Calculated properties

AuAg₂S₂ (space group I4/mmm) by r²SCAN+D3(BJ) => cell parameter a 3.615 Å, cell length c 15.40 Å
Ta₂NbN₃ (space group P6̄), Bi substitutional on Ta (3-fold site), 1/12 substitution by r2SCAN => cell parameter a 5.268 Å, cell length c 2.907 Å, mean distance between the dopant and its 3 nearest neighbours 2.277 Å, volume change per atom 1.762 %
rock-salt MgO, Nb substitutional on Mg, 3.7% Nb substitution by HSE06 => cell parameter a 4.222 Å, mean distance between the dopant and its 6 nearest neighbours 2.212 Å, volume change per atom 1.492 %
Sr₃RhN₃ (space group P6₃/m) by r2SCAN => cell parameter a 7.653 Å, cell length c 5.314 Å
ordered Zr₀.₅Ti₀.₅Se₂ (space group P2/m) by rVV10 => cell parameter a 6.110 Å, lattice parameter b 3.706 Å, cell length c 6.426 Å
Rb₂Ag₂ZrSe₂Te₂ (space group C2) by r2SCAN => cell parameter a 6.404 Å, lattice parameter b 14.51 Å, cell length c 6.395 Å
NaSr2TlCl6 (space group R3) by HSE06 => cell parameter a 7.507 Å, cell length c 19.80 Å
ordered In₀.₂₅Ga₀.₇₅Sb (space group P3m1) by r2SCAN => cell parameter a 4.397 Å, cell length c 14.54 Å
TiTaCo₆ (space group Pmm2) by r2SCAN (remark: doubtful) => cell parameter a 4.174 Å, lattice parameter b 4.942 Å, cell length c 4.681 Å, mass density 10.02 g/cm3, average nearest-neighbor distance 2.425 Å, average distance from Ta to its 12 nearest neighbors 2.617 Å
La₂OS₂ (space group Ibam), Se substitutional on O, 1/6 substitution by r2SCAN => cell parameter a 6.762 Å, lattice parameter b 11.43 Å, cell length c 6.210 Å, mean distance between the dopant and its 4 nearest neighbours 2.819 Å, volume change per atom 6.168 %
SrNi₂Ga₉ (space group P6/mmm), Cd substitutional on Ga (2-fold site), 1/18 substitution by r2SCAN => cell parameter a 7.922 Å, cell length c 3.918 Å, volume change per atom 1.867 %
Pt₄Ni₈Al₁₁Ga (space group I4/mmm) by r2SCAN => cell parameter a 5.810 Å, cell length c 17.98 Å
VTaC₂, (100) film, roughly 13 angstroms thick by PBEsol => cell parameter a 3.043 Å, lattice parameter b 6.063 Å, average nearest-neighbor distance 2.070 Å, thickness between the outermost atoms 10.91 Å
MgZrGa₂ (space group P4/mmm) by r2SCAN => cell parameter a 4.224 Å, cell length c 3.996 Å
BaSr2Mg (space group P4mm) by r2SCAN => cell parameter a 4.260 Å, cell length c 10.86 Å, mass density 2.837 g/cm3, average nearest-neighbor distance 3.820 Å, average distance from Mg to its 8 nearest neighbors 3.698 Å
TiRh₂Sn (space group I4/mmm), W substitutional on Ti, 1/8 substitution by r2SCAN => cell parameter a 4.107 Å, cell length c 7.369 Å, mean distance between the dopant and its 12 nearest neighbours 2.802 Å, volume change per atom 0.141 %
IrPtTe₆ (space group R3̄), Fe substitutional on Ir, 1/4 substitution by r2SCAN => cell parameter a 6.600 Å, cell length c 16.18 Å, mean distance between the dopant and its 6 nearest neighbours 2.558 Å, volume change per atom -0.840 %
AlB2-type ScB₂, K substitutional on Sc, 1/8 substitution by r2SCAN => cell parameter a 3.160 Å, cell length c 3.640 Å, mean distance between the dopant and its 12 nearest neighbours 2.671 Å, volume change per atom 4.421 %
Ge₂Si₃C₃ (space group Amm2) by PBEsol => cell parameter a 3.255 Å, lattice parameter b 6.828 Å, cell length c 9.561 Å
Ni₄Si (space group I4/m) by r2SCAN => cell parameter a 5.424 Å, cell length c 3.543 Å
Ba2LaCu5S6 (space group C2/m), Cl substituting for S (3-fold site), 1 in 12 by r2SCAN => cell parameter a 14.04 Å, lattice parameter b 4.135 Å, cell length c 10.31 Å, mean distance between the dopant and its 3 nearest neighbours 2.895 Å, volume change per atom 2.471 %
GeS₂ (space group I4̄2d), Ni substitutional on Ge, 1/10 substitution by r2SCAN => cell parameter a 5.680 Å, cell length c 8.857 Å, mean distance between the dopant and its 4 nearest neighbours 2.151 Å, volume change per atom -1.289 %
Chevrel-phase NpMo₆Se₈ (space group R3̄) by PBEsol => cell parameter a 9.254 Å, cell length c 11.85 Å [observed: a = 9.45, c = 11.91 Å (rhombohedral, hexagonal axes)]
Zr₃IrRhAuZn₃ (space group P3), Cd substitutional on Zn, 1/9 substitution by r2SCAN => cell parameter a 7.343 Å, cell length c 3.365 Å, mean distance between the dopant and its 4 nearest neighbours 2.755 Å, volume change per atom 1.203 %
CaMg₅P₄ (space group P3̄m1) by HSE06 => cell parameter a 4.186 Å, cell length c 13.46 Å, mass density 2.320 g/cm3, average nearest-neighbor distance 2.616 Å, minimum distance between any two atoms 2.538 Å
ordered PbS₀.₂₅Se₀.₇₅ (space group Imm2), Sb substitutional on Pb (site 2 of 3), 1/16 substitution by PBEsol => cell parameter a 6.040 Å, lattice parameter b 12.09 Å, cell length c 6.063 Å, mean distance between the dopant and its 6 nearest neighbours 2.927 Å, volume change per atom -0.341 %
Na₂BaMgP₂O₈ (space group P3̄), N substitutional on O (5-fold site), 1/24 substitution by r2SCAN => cell parameter a 5.302 Å, cell length c 6.991 Å, avg. dopant–NN distance 1.617 Å, volume change per atom 0.437 %
In5Ga3Se7S (space group P1) by r²SCAN+D3(BJ) => cell parameter a 3.895 Å, lattice parameter b 6.750 Å, cell length c 17.06 Å
nordenskiöldine (CaB₂SnO₆) by r2SCAN => cell parameter a 4.868 Å, cell length c 16.11 Å, mass density 4.167 g/cm3, average nearest-neighbor distance 1.544 Å, average distance from B to its 3 nearest neighbors 1.376 Å [observed: a = 4.853 Å (nordenskiöldine), density = 4.2 g/cm³ (nordenskiöldine)]
In₂GaAl₃As₆ (space group P1), Ge substitutional on Ga, 1/4 substitution by r2SCAN => cell parameter a 4.123 Å, lattice parameter b 8.239 Å, cell length c 9.208 Å, mean distance between the dopant and its 4 nearest neighbours 2.538 Å, volume change per atom 0.676 %
Pb₇S₃Se₄ (space group Cm) by r2SCAN => cell parameter a 7.456 Å, lattice parameter b 4.306 Å, cell length c 24.74 Å
CaCu₂Zn₃ (space group P6/mmm) by r2SCAN => cell parameter a 5.245 Å, cell length c 4.054 Å